Simulation summary

HSE06 hybrid DFT run on wurtzite ZnO, Mg–Sn defect pair (Mg(Zn)–Sn(Zn)), charge +1, spin 1/2, about Cs symmetry, nucleus: O with 1 Sn at 2.03 Å and 3 Zn at 2.04 Å, 2.03 Å from the atom with the most spin (remark: probably depends on the cell's size) finished: integrated p spin density inside the atomic PAW sphere = 0.044 electrons
r²SCAN + one-dimensional multiphonon theory with HSE06 coupling run on cubic Y2O3 (Ia-3), Sb at the Y position (Sb(Y)), Y site in a shell of 6 O, mean radius 2.28 Å, charge states +2 and +1 with net moments of 0 μB and 1 μB respectively (remark: one charge is never the lowest (negative U); the host also self-traps holes; such values missed their lab check badly, and real capture can be far faster) finished: direct multiphonon hole capture cross-section at 300 K, charge state +1 = 1.8e-22 cm²
ωB97M-V//r²SCAN+rVV10 with a CCSD(T) cluster correction run on H-covered Si(001)-2×1, strained by +1.5% in its plane, reaction H* + H* → H2(g) (recombinative desorption; both atoms leave one Si atom) with both atoms from the first of two neighbouring top atoms that aren't dimerised (SiH-H and SiH-H), 2.44 nm² cell (remark: r2SCAN+rVV10 missed its lab check on barriers) finished: ΔE‡ (largest minimum-to-saddle-point energy rise) = 2.12 eV, reverse reaction barrier, largest minimum-to-saddle-point rise = 0.01 eV
LAK on r²SCAN geometries run on amorphous In-Ga-Zn oxide (In:Ga:Zn = 10:1:1), O atom (of a hydroxyl; neighbours In at 2.14 Å (which has 6 O), In at 2.25 Å (6 O), In at 2.30 Å (6 O); H at 0.989 Å; 0.99 Å from the defect) at interstitial H (charge +1; as a hydroxyl; nearest metals In at 2.4 Å, In at 2.6 Å, In at 2.7 Å, In at 2.8 Å and In at 3.1 Å) (remark: such values missed their lab check; a learned potential made the glass; the sign means little, as η is near 1) finished: ¹⁷O C_Q = -5.23 MHz, EFG asymmetry parameter η = 0.91
HSE06 ΔSCF on r²SCAN+rVV10 geometries run on am-SiO2 with a surface OH concentration of 4.1 per nm², Al atom (in AlBr; bonded to Br, and to 3 O of the surface) of the adsorbed product of the step O-H* + O-AlBr2* → (O)2AlBr* + HBr (earlier: AlBr3 monomer binds at O-H and loses Br as HBr), coverage 0.69 × 10¹⁴ cm⁻² (remark: its lab check passed, but had no case like this; one small patch, and a learned potential made the glass; the surface is metastable, as it has a lower form; its calibration, in a metal, may not carry over; the product may have lower forms) finished: Al 2p3/2 binding energy (referenced to the vacuum level of the adsorbate-free surface, calibrated to one measured line) = 80.89 eV
PBEsol on HSE06 geometries run on monoclinic ZrO2 (P21/c), Pt on Zr's site, charge +2, spin 1, about C1 symmetry, nucleus: Zr with 7 O at 2.05 to 2.28 Å, 3.72 Å from the atom with the most spin (remark: hardly checked against measurements for such a metal; a lower, rearranged state exists; the isotropic part lacks core polarization) finished: axial hyperfine parameter b of ⁹¹Zr (defined by A∥ = a + 2b) = -1.25 MHz
RPBE run on Ti diffusion along the coincident-site Mo(110)/Si3N4(0001) heterointerface (β-Si3N4), lattices matched 15:2 by surface cells, in-plane rotation 19.5°, Si3N4 lattice strained to fit by 3.6% and 1.5% (remark: the same calculation in r2SCAN missed its lab check; an idealized interface) finished: ΔE_seg (reference: most stable solute site in bulk Mo, negative = segregation favored) = -0.59 eV
PBEsol ΔSCF on r²SCAN+rVV10 geometries run on hydroxylated (010) face of beta-Ga2O3 bearing 5.8 terminal and 5.8 bridging OH groups per square nanometer, O atom (bonded to H and C; donating an H bond to O) of intact adsorbed HCOOH, coverage 0.73 × 10¹⁴ cm⁻² (remark: its lab check passed, but had no case like this; partly dissociated, with a bond stretched by over 18%; at best metastable, as a reacted form is lower) finished: O 1s binding energy (referenced to the vacuum level of the adsorbate-free surface, calibrated to one measured line) = 538.25 eV, O 1s binding energy shift relative to the substrate peak = 2.48 eV
HISS run on V_O near the HfO2/GaAs(110) interface, interface 1 (upper GaAs(110) against HfO2) + 2.0 Å into a-HfO2, site with 3 bonded Hf (remark: one site in one model; a metastable level in HSE06; the same calculation in HSE06 missed its lab check) finished: defect transition level (-1/-2) above EV of GaAs = 1.09 eV
r2SCAN meta-GGA run on a-GaZnO (Ga:Zn = 1:2), O atom (bonded to 2 Ga and 1 Zn; 3.30 Å from the defect) at an O vacancy holding two H (charge 0; as two H on metals; the missing O was bonded to 1 Ga and 3 Zn; nearest metals Ga at 1.8 Å, Zn at 2.1 Å, Zn at 2.2 Å, Zn at 3.1 Å and Zn at 3.2 Å) (remark: such values missed their lab check; a learned potential made the glass; includes a lasting rearrangement of the glass) finished: ¹⁷O C_Q = 6.10 MHz, EFG asymmetry parameter η = 0.14
HSE06 on r²SCAN geometries run on a-InGaO (In:Ga = 1:2), O atom (bonded to 1 In and 2 Ga; 3.38 Å from the defect) at an O vacancy (charge 0; the missing O was bonded to 1 In and 2 Ga; nearest metals In at 1.6 Å, Ga at 1.7 Å, Ga at 2.4 Å, Ga at 3.2 Å and Ga at 3.7 Å) (remark: such values missed their lab check; a learned potential made the glass) finished: ¹⁷O C_Q = 5.14 MHz
r²SCAN+rVV10 run on single layer of In2O3 adopting an α-In2Se3-type lattice, in a form that is polar, but stacked as AbBaC, on the polar form's lattice (remark: not checked against measurements; the polar form has no barrier to reversal) finished: energy relative to the polar form = -3.27 meV per 5-atom cell